DFT results

We ran DD-PBE0 on HSE06 geometries on a Mg dopant on an Al site in wurtzite aluminium nitride (P63mc) (charge 0, spin 1/2, about C3v symmetry, nucleus: N with 4 Al at 1.89 to 1.90 Å, 2.9 Å from the atom with the most spin, mean of 3 alike) and found that its isotropic ¹⁴N hyperfine coupling a is 2.56 MHz, its axial ¹⁴N hyperfine coupling b (A∥ = a + 2b) is 3.09 MHz, its quadrupole coupling eQVzz/h of ¹⁴N is 0.36 MHz and its net spin on the atom (in its Voronoi cell) is 0.054 electrons.
When rutile TiO2 with 2 Ga for Ti and 1 O vacancy in 8 formula units (lowest arrangement found, (110) film clamped to the lattice of RuO2, space group P1, the ideal rutile cell's axes a ≤ b) is calculated with DFT (PBEsol) (remark: not checked against measurements; for one orientation of the dopants; the cell is polar, so this may be a frozen ferroelectric's response; undoped rutile TiO2 comes out much too soft; includes local shifts around the defects), the ionic polarization from formal charges is 19.4 μC/cm².
We ran HISS on a S dopant on an O site in bixbyite diindium trioxide (N↑ − N↓ equivalent to 0 μB at q = +2 and 1 μB at q = +1) (remark: a lower electronic state was found; one charge is never the lowest (negative U); the host also self-traps holes; such barriers missed their lab check, and real ones can be far lower) and found that its classical capture barrier from the configuration-coordinate curves (hole capture at charge +1) is 0.00 eV.
When Co/Si-terminated CoSi(100) with adsorbed SiH3Cl is calculated with rev-vdW-DF2, the zero-point energy change on adsorption is 0.01 eV, the net Bader charge on the adsorbate is -0.18 e, the work function change on adsorption (one adsorbate per 1.17 nm²) is 0.15 eV and the highest harmonic wavenumber of the adsorbate is 2125 cm-1.
When the reaction O-H* + Ru(tmm)(CO)3 → O-Ru(CO)3(tmm·H)* (Ru(tmm)(CO)3 = tricarbonyl(trimethylenemethane)ruthenium) at a full inhibitor layer of bis(dimethylamino)dimethylsilane (bound by SiMe2(NMe2)2 + H* → SiC4H12N* + C2H7N; 2.0 per nm²) on OH-terminated amorphous TiO2 (4.1 OH nm⁻²) (1.46 nm² supercell, gas pressure 10 Pa) is calculated with transition-state theory on rev-vdW-DF2//r2SCAN+rVV10 (remark: not checked against measurements; an unconfirmed saddle; one patch of a glass that a learned potential made; with estimated vibrations), the Arrhenius activation energy of the reaction from the adsorbed state (250 °C) is 1.41 eV, the log10 of the rate constant of the reaction from the adsorbed state in s⁻¹ (250 °C) is -1.1, the log10 of the reverse rate constant in s⁻¹ (250 °C) is 3.9 and the log10 of the forward rate per site in s⁻¹, ignoring the reverse reaction (250 °C) is -10.8.
When the reaction C2H5* → H* + C2H4(g) (β-hydride elimination; the group's β H atom goes to a surface Ga atom that is two bonds from its site) at the two atoms of one dimer (Ga-C2H5 and bare As) on otherwise clean GaAs(001)-c(4×4)α (middle dimer of the dimer group, 1.28 nm² slab cell) is calculated with r2SCAN+rVV10 (remark: not checked against measurements; a lower path may exist), the activation barrier is 1.67 eV, the reverse barrier (from the adsorbed products) is 0.46 eV and the overall barrier (largest rise from any state to a later one, desorption included) is 1.84 eV.
We ran LAK on r2SCAN geometries on an O atom (bonded to 4 In; 3.19 Å from the defect) at interstitial H (charge +1; as a hydroxyl; nearest metals Zn at 2.4 Å, Zn at 2.6 Å, Zn at 2.6 Å, In at 2.7 Å and Zn at 2.8 Å) in amorphous oxide of In and Zn in the atomic ratio 1:2 (remark: such values missed their lab check; a learned potential made the glass) and found that its quadrupole coupling C_Q of ¹⁷O is -1.85 MHz.
When a free-standing (100) film of 6 cation layers cut from non-polar orthorhombic (Pbcn) HfO2 (indexed on a 4.9 × 5.7 × 5.2 Å cell, with 1 × (O replaced by 2 F) on each face per 30 Å² cell) is calculated with r2SCAN+rVV10 (remark: the same calculation in HSE06 missed its lab check; the k-mesh can miss a band edge), the ionisation energy (from the bulk band edge, mean of both faces) is 8.86 eV.
We ran transition-state theory with Eckart tunneling on ωB97M-V//ωB97X-D3(BJ) on the gas-phase ligand-exchange reaction VOCl3 + Zn(C2H5)2 → VO(C2H5)Cl2 + Zn(C2H5)Cl (remark: not checked against measurements) and found that its log10 of the rate constant in cm³ molecule⁻¹ s⁻¹ (100 °C, high-pressure limit) is -18.0, its log10 of the rate constant in cm³ molecule⁻¹ s⁻¹ (200 °C, high-pressure limit) is -17.5, its log10 of the rate constant in cm³ molecule⁻¹ s⁻¹ (300 °C, high-pressure limit) is -17.1 and its log10 of the rate constant in cm³ molecule⁻¹ s⁻¹ (400 °C, high-pressure limit) is -16.8.
We ran r2SCAN meta-GGA on interstitial N in monoclinic ZrO2 (P21/c) (charge +3, atom: O with 1 N at 1.27 Å and 3 Zr at 2.31 to 2.62 Å, 1.3 Å from the defect) and found that its Bader charge of O (ground state) is -0.73 e.
When [MoO4]²⁻ + C3H6O3 ⇌ [MoO3(C3H4O3)]²⁻ + H2O in water (ligand, in any protonation state: L-lactate) is calculated with PBE0-D3(BJ)/SMD//B3LYP-D4 with 12 explicit outer waters (remark: not checked against measurements, and ωB97M-V/SMD's mean absolute error on binding constants is 1.8 log units), the log10 of the equilibrium constant at 25 °C is 2.7.
We ran transition-state theory on rev-vdW-DF2//r2SCAN+rVV10 on the etch step (*O)3SiF + NH3(g) → (*O)2SiF(NH2) + *OH (NH3 breaking the Si-O back bond) on amorphous SiO2 surface with a coverage of 4.1 OH/nm² (fourfold-coordinated Si, initially 1.58 Å from F and 1.60/1.61/1.63 Å from its O neighbors, 1.61 Å bond dissociates, 1.45 nm² simulation cell) (remark: r2SCAN+rVV10 missed its lab check on barriers; a higher saddle may lie on the way; one patch of a glass that a learned potential made; one site of one small amorphous model; the reference surface relaxed to a lower form; the surface is metastable, as it has a lower form) and found that its log10 of the rate of crossing the barrier in s⁻¹ (from the gas at 1 Torr, per free site, 250 °C) is -2.6, its log10 of the rate of crossing the barrier in s⁻¹ (from the gas at 1 Torr, per free site, 600 °C) is -0.8, its log10 of the rate constant of crossing the barrier in s⁻¹ (from the adsorbed state, 25 °C) is -5.8, its log10 of the rate constant of crossing the barrier in s⁻¹ (from the adsorbed state, 250 °C) is 1.7 and its log10 of the rate constant of crossing the barrier in s⁻¹ (from the adsorbed state, 600 °C) is 5.7.
When an ordered monolayer of the thiol C11H25NS (R-SH → RS* + ½ H2, R = 11-aminoundecyl) on adsorbate-free Au(111) surface (2-molecule cell, 5.49 molecules/nm²) is calculated with BEEF-vdW on rev-vdW-DF2 geometries (remark: not checked against measurements; without the herringbone reconstruction), the work function of the uncoated surface is 5.37 eV.
We ran HISS + transition-state theory with a kT/h prefactor on a germanium dangling bond with two Si back-bonds and one Ge back-bond near the SiO2/Si0.75Ge0.25(001) interface, Si0.75Ge0.25 relaxed (0.9 Å into the Si0.75Ge0.25 from interface 1, total charge +1, reaction: Ge-H + H on an anion → bare Ge + H2) (remark: one path at one site in one model; the reactants have a lower arrangement; the same calculation in HSE06 missed its lab check) and found that its log10 of the zero-point-corrected forward rate per second (at 125 °C) is 9.4 and its log10 of the zero-point-corrected forward rate per second (at 400 °C) is 11.1.
We ran ωB97M-V/SMD//B3LYP-D4 on the aqueous cleavage of the Si-Cl bond of Si(OH)3-Cl by HF2⁻ (3 further explicit waters, etchant at 1 mol/L, associative path) (remark: this method missed its lab check) and found that its Gibbs energy of the reactant complex relative to the separated reactants (25 °C) is 4.9 kJ/mol, its Gibbs energy of the first transition state relative to the separated reactants (Si-F forms and H transfer, 25 °C) is 25.4 kJ/mol, its Gibbs energy of the intermediate relative to the separated reactants (adduct, 25 °C) is -5.1 kJ/mol, its Gibbs energy of the second transition state relative to the separated reactants (Si-Cl breaks, 25 °C) is -2.0 kJ/mol and its Gibbs energy of the product complex relative to the separated reactants (25 °C) is -62.8 kJ/mol.
When the reaction Al(C2H5)* → Al* + C2H5* on Al-terminated γ-TiAl(110) is calculated with RPBE//rev-vdW-DF2 (remark: this method puts whole depositions too far uphill), the reaction energy (each species adsorbed separately) is 1.11 eV.
When ion-pair production in the gas phase (e + Ir(SiH3)(CO) → Ir(CO)⁺ + SiH3⁻ + e) is calculated with B2GP-PLYP-D3(BJ)//ωB97X-D3(BJ) (remark: not checked against measurements; includes a large, rough spin-orbit shift), the thermochemical threshold energy at 0 K is 10.53 eV.
We ran transition-state theory on HSE06-D3(BJ)//r2SCAN+rVV10 with a ωB97M-V cluster correction on the reaction Ge-H* + MoO2Cl2 → Ge-MoO2Cl* + HCl (ligand exchange on a hydrogen-ended surface) on 2×1-reconstructed Ge(100) with each dimer atom terminated by one H (surface supercell of 1.28 nm²) (remark: not checked against measurements) and found that its log10 of the rate of crossing the barrier in s⁻¹ (from the gas at 1 Torr, per free site, 100 °C) is -7.9, its log10 of the rate of crossing the barrier in s⁻¹ (from the gas at 1 Torr, per free site, 200 °C) is -6.0, its log10 of the rate of crossing the barrier in s⁻¹ (from the gas at 1 Torr, per free site, 300 °C) is -4.7, its log10 of the rate of crossing the barrier in s⁻¹ (from the gas at 1 Torr, per free site, 400 °C) is -3.8, its log10 of the rate constant of crossing the barrier in s⁻¹ (from the adsorbed state, 100 °C) is -3.9 and its log10 of the rate constant of crossing the barrier in s⁻¹ (from the adsorbed state, 200 °C) is -0.4.
When PH3 adsorbate on a clean TiN(100) substrate (0.86 intact molecules per nm²) is calculated with rev-vdW-DF2 (remark: the program warned about an electronic state), the shortest bond from adsorbate P to surface Ti is 2.64 Å.
We ran r2SCAN meta-GGA on the Σ3 (111)[1-10] symmetric tilt grain boundary in CsCl-type IrAl (pulled along its normal at 0 K with the lateral lattice held, 32-site bicrystal 4.2 Å across at its narrowest with boundaries 14 Å apart, 450 eV cutoff, strain counted from the clean bicrystal's length) and found that its distance between the Al-Ir neighbours that the load stretches most (at 0% strain) is 2.97 Å and its radius of the largest void, to the nearest nucleus (at 0% strain) is 2.1 Å.
When the 30° Shockley partial dislocation in carbon (C) (Fd-3m) (Burgers vector 1/6⟨112⟩, line along ⟨110⟩, glide plane (111), core structure: shuffle set, without the glide set's core column, dipole array with cores 12 Å apart) is calculated with HSE06 on r2SCAN geometries (remark: not checked against measurements), the line energy (core, elastic and stacking fault parts) is 2.933 eV/Å.
We ran DD-PBE0 on an intact O2 molecule in the interstitial space of amorphous In–Ga–Zn oxide (In/Ga/Zn = 1/2/1) (located by a void, where at net charge 0 it sits as triplet molecular O2, one O free of metal bonds and the other forming a 2.32 Å Zn–O bond, electron chemical potential at the CBM, gaseous O2 as reference state) (remark: a learned potential made the glass; not checked against measurements, and a related check on crystals missed; without dispersion; one site in one model) and found that its formation energy (charge 0) is 1.61 eV, its formation energy (charge -1) is 0.14 eV and its formation energy (charge -2) is -0.80 eV.
When a gain peak (mostly the N-H stretch of hydrogen-bonded NH bonded to two Si; the higher in wavenumber of 2 such) in the infrared difference spectrum (after less before, reacting groups only, field normal to the surface, 20 cm-1 line width) of the step N-H* + SiH2I2 → N-SiH2I* + HI on β-Si3N4(0001) covered with NH2 (6.0 nm⁻²) and NH (6.0 nm⁻²) (simulation cell of 1.5 nm²) is calculated with r2SCAN+rVV10 (remark: not checked against measurements; the product may have lower forms), the infrared intensity gained (per cell, as that of one line of the same height) is 20 km/mol.
When ZrCuGa (P63/mmc) (r2SCAN structure) is calculated with r2SCAN + SOC + Boltzmann transport with a constant relaxation time (remark: the same calculation in r2SCAN missed its lab check on Hall coefficients for a constant mean free path; the lattice has imaginary phonons at 295 K in one or more functionals), the ordinary weak-field Hall coefficient at 295 K (negative if electron-like) (field along a) is 0.269 ×10⁻¹⁰ m³/C, the ordinary weak-field Hall coefficient at 295 K (negative if electron-like) (field along c) is 5.86 ×10⁻¹⁰ m³/C and the ordinary weak-field Hall coefficient at 295 K (negative if electron-like) (averaged over directions) is 2.13 ×10⁻¹⁰ m³/C.